First-principles data

compound  space group  case  method  remark  result
zinc(II) oxide  P63mc, #186  threading dislocation with b = 1/3⟨11-23⟩ (mixed type), Burgers vector 1/3⟨11-23⟩, line along [0001], glide plane (1-100), core structure: 5/7 ring, dipole array with cores 18 Å apart  DFT-r2SCAN  not checked against measurements  Ec at r0 = b 1.131 eV/Å; total dislocation energy per unit length, core plus elastic 1.754 eV/Å; pre-logarithmic factor of the dislocation elastic energy 0.862 eV/Å; dislocation excess volume per unit length -5.0 Å³/Å
aluminium nitride  P63mc, #186  30° 1/3⟨1-100⟩ partial dislocation on the basal plane, Burgers vector 1/3⟨1-100⟩, line along ⟨11-20⟩, glide plane (0001), core structure: Al core: glide set, with its core atoms paired along the line; N core: glide set, unreconstructed, dipole array with cores 14 Å apart  DFT-r2SCAN  not checked against measurements; the cell has little or no gap, so it may not be converged  E_core (rc = b, mean of Al and N cores) 0.523 eV/Å; total energy per unit length of dislocation line, E_core + Eel + ESF, Al/N core average 1.004 eV/Å
zinc(II) selenide  F-43m, #216  30° partial dislocation of Shockley type, Burgers vector 1/6⟨112⟩, line along ⟨110⟩, glide plane (111), core structure: glide set, unreconstructed, dipole array with cores 19 Å apart  DFT-r2SCAN  not checked against measurements  E_core (rc = b, mean of Se and Zn cores) 0.149 eV/Å; total energy per unit length of dislocation line, E_core + Eel + ESF, Se/Zn core average 0.312 eV/Å; pre-logarithmic factor of the dislocation elastic energy 0.084 eV/Å; volume change per unit dislocation length, Se/Zn core average 1.6 Å³/Å